Computed values

We ran r2SCAN+U+rVV10 on K2MnI2Br2 (C2/m) and found that its volume is 35.1 Å³ per atom.